compound & symmetry & theory & K0 [GPa] \\
\hline
TaSi4C5 & R3m & PET-MAD-S 1.6 (machine-learned potential) & 206 \\